Simulation summary

When a free-standing (111) film of 5 cation layers cut from monoclinic (P21/c) Hf0.5Zr0.5O2 (Hf and Zr in alternate planes, with 3 NH3 taken up on each face per 49 Å² cell) is calculated with r²SCAN+rVV10 (remark: not checked against measurements; sensitive to the arrangement of H; the k-mesh can miss a band edge), the IP (average of both sides) is 4.50 eV, the depth of the conduction band minimum below the vacuum level, averaged over both faces is 0.65 eV and the calculated band-gap energy (counting any surface states) is 3.9 eV.
When an M-phase (P21/c) ZrO₂ (1̄11) film with 6 layers of metal ions and vacuum on both sides (bare faces, Ta/N codoping (1 Ta replacing Zr, 1 N replacing O) per 44 Å², in the outermost cation layer) is calculated with one-shot HSE06 on r²SCAN+rVV10 orbitals and geometries (remark: not checked against measurements; the k-mesh can miss a band edge), the ionisation energy I for the face near the dopant sites is 7.39 eV, the IE (face away from the dopants) is 7.59 eV, the E_EA at the dopant-side face is 2.37 eV, the E_EA at the face opposite the dopant side is 2.57 eV and the calculated band-gap energy (counting any surface states) is 5.0 eV.
When a free-standing (110) film of 2 cation layers cut from α-PbO2-type (Pbcn) SnO2 (indexed on a 4.7 × 5.7 × 5.2 Å cell, bare) is calculated with HSE06 on r²SCAN+rVV10 geometries (remark: this method missed its lab check; the k-mesh can miss a band edge), the E_vac − E_VBM(bulk) averaged over both surfaces is 8.90 eV.
We ran r²SCAN+rVV10 on a free-standing (0001) film of 4 cation layers cut from hexagonal (P-3m1) La₂O₃ (hkl for a 3.9 × 3.9 × 6.1 Å cell, 2×2 in-plane cell, +3 NH₃ per face per 53 Å²) (remark: not checked against measurements; sensitive to the arrangement of H; the k-mesh can miss a band edge) and found that its IP (average of both sides) is 4.00 eV.
We ran HSE06 on r²SCAN+rVV10 geometries on a free-standing (010) slab of polar orthorhombic (Pca21) ZrO₂ with 6 cation layers (polar axis ∥ c, double-sided HF adsorption at 2 per 27 Å² per face) (remark: not checked against measurements; sensitive to the arrangement of H; the k-mesh can miss a band edge) and found that its IP (average of both sides) is 8.81 eV and its depth of the conduction band minimum below the vacuum level, averaged over both faces is 3.17 eV.
When a free-standing (010) film of 6 cation layers cut from polar orthorhombic (Pca21) HfO2 (polar axis c, 2×1 cell, bare, doped with 1 La for Hf and 1 interstitial H per 53 Å² cell, dopants in the middle layers) is calculated with r²SCAN+rVV10 (remark: not checked against measurements; the k-mesh can miss a band edge), the ionization potential, face with the higher vacuum level before doping is 7.47 eV, the IE at the face with the lower vacuum level in the undoped film is 8.16 eV, the EA of the face with the higher vacuum level before doping is 3.76 eV, the electron affinity at the face with the lower vacuum level before doping is 4.44 eV and the calculated band-gap energy (counting any surface states) is 3.7 eV.
We ran HSE06 on r²SCAN+rVV10 geometries on an M-phase (P21/c) HfO₂ (101) film with 3 layers of metal ions and vacuum on both sides (before adsorption) (remark: not checked against measurements; the film left that phase as it relaxed, and what it became depends on the search; the k-mesh can miss a band edge) and found that its IP (average of both sides) is 9.86 eV and its calculated band-gap energy (counting any surface states) is 6.6 eV.
We ran one-shot HSE06 on r²SCAN+rVV10 orbitals and geometries on a free-standing (001) slab of polar orthorhombic (Pca21) HfO₂ with 6 cation layers (P ∥ c, 1×2 supercell of area 52 Å², 2 OH⁻/H⁺ adsorbate pairs on the +/− polar faces, 2 Lu on Hf sites plus 1 V_O, dopants in the first cation layer at the − face) (remark: not checked against measurements; sensitive to the arrangement of H; the k-mesh can miss a band edge; 4f levels left out) and found that its IP (P⁻ surface) is 7.34 eV, its electron affinity of the positive polar surface is 1.99 eV, its electron affinity (EA) on the face with negative polarisation charge is 1.85 eV and its calculated band-gap energy (counting any surface states) is 5.5 eV.
We ran one-shot HSE06 on r²SCAN+rVV10 orbitals and geometries on an unsupported (101) thin film of I41/amd anatase TiO₂ with a thickness of 4 metal-atom layers (2×1 periodicity, each surface with 1 × (3 O swapped for 2 N) per 39 Å² cell) (remark: not checked against measurements; the k-mesh can miss a band edge) and found that its IP (average of both sides) is 6.83 eV.
When a free-standing (010) slab of polar orthorhombic (Pca21) ZrO₂ with 6 cation layers (c is the polar axis, 2×1 cell, bare, 2 Y substituting Zr plus 1 missing O per 54 Å² cell, in the film's middle layers) is calculated with r²SCAN+rVV10 (remark: not checked against measurements; the doped film is only metastable; the k-mesh can miss a band edge), the E_vac − E_VBM at the surface with the higher E_vac is 8.00 eV, the E_vac − E_VBM at the surface with the lower E_vac is 7.87 eV, the χ (face with higher E_vac) is 4.42 eV, the electron affinity χ at the face with the lower vacuum level is 4.29 eV and the calculated band-gap energy (counting any surface states) is 3.6 eV.
When an M-phase (P21/c) HfO₂ (111) film with 6 layers of metal ions and vacuum on both sides (bare, 1 Si replacing Hf per 49 Å² cell, dopants in the outermost cation layer of the film) is calculated with r²SCAN+rVV10 (remark: not checked against measurements; the k-mesh can miss a band edge), the ionisation energy I for the face near the dopant sites is 7.29 eV, the IE (face away from the dopants) is 6.96 eV, the E_EA at the dopant-side face is 2.99 eV, the E_EA at the face opposite the dopant side is 2.66 eV and the calculated band-gap energy (counting any surface states) is 4.3 eV.
We ran r²SCAN+rVV10 on a freestanding ZrO₂ membrane with (001) faces and 6 cation layers, derived from the antipolar orthorhombic Pbca polymorph (bare surfaces, (hkl) referred to 10.1 × 5.3 × 5.1 Å, 1 Al-for-Zr substitution and 1 H interstitial per 53 Å² cell, dopants in the second cation layer) (remark: not checked against measurements; includes a lasting rearrangement of the host; the k-mesh can miss a band edge) and found that its ionisation energy I for the face near the dopant sites is 7.99 eV, its IE (face away from the dopants) is 6.78 eV, its E_EA at the dopant-side face is 4.31 eV, its E_EA at the face opposite the dopant side is 3.11 eV and its calculated band-gap energy (counting any surface states) is 3.7 eV.
When a free-standing (111)-cut slab of CaF₂-type CeO₂ (Fm-3m) containing 6 cation planes ((1×2) surface supercell, unpassivated, 2 Gd_Ce + 1 V_O per 102 Å², dopants in the central layers) is calculated with one-shot HSE06 on r²SCAN+rVV10 orbitals and geometries (remark: not checked against measurements; the k-mesh can miss a band edge; 4f levels left out), the E_vac − E_VBM at the surface with the higher E_vac is 7.17 eV and the E_vac − E_VBM at the surface with the lower E_vac is 7.06 eV.
We ran one-shot HSE06 on r²SCAN+rVV10 orbitals and geometries on a free-standing (-111) film of 6 cation layers cut from monoclinic (P21/c) Hf0.5Zr0.5O2 (Hf and Zr in alternate planes, with 2 H2O taken up on each face, doped with 2 Gd for Hf and 1 O vacancy per 44 Å² cell, dopants in the middle layers) (remark: not checked against measurements; sensitive to the arrangement of H; the k-mesh can miss a band edge; 4f levels left out) and found that its ionization potential, face with the higher vacuum level before doping is 7.38 eV, its IE at the face with the lower vacuum level in the undoped film is 6.87 eV, its EA of the face with the higher vacuum level before doping is 2.37 eV, its electron affinity at the face with the lower vacuum level before doping is 1.87 eV and its calculated band-gap energy (counting any surface states) is 5.0 eV.
When a free-standing α-PbO₂-type (Pbcn) GeO₂(110) slab with 2 cation layers (indices based on a 4.3 × 5.3 × 4.8 Å unit cell, bare surfaces) is calculated with one-shot HSE06 on r²SCAN+rVV10 orbitals and geometries (remark: not checked against measurements; the k-mesh can miss a band edge), the IP (average of both sides) is 8.98 eV, the depth of the conduction band minimum below the vacuum level, averaged over both faces is 5.06 eV and the calculated band-gap energy (counting any surface states) is 3.9 eV.
We ran r²SCAN+rVV10 on an M-phase (P21/c) ZrO₂ (1̄11) film with 6 layers of metal ions and vacuum on both sides (H₂O-covered faces (2 per face), doped with 1 Sr on Zr sites and 1 O vacancy per 44 Å² cell, dopants at the film center) (remark: not checked against measurements; sensitive to the arrangement of H; the k-mesh can miss a band edge) and found that its E_vac − E_VBM at the surface with the higher E_vac is 6.65 eV, its E_vac − E_VBM at the surface with the lower E_vac is 6.60 eV, its χ (face with higher E_vac) is 2.65 eV, its electron affinity χ at the face with the lower vacuum level is 2.59 eV and its calculated band-gap energy (counting any surface states) is 4.0 eV.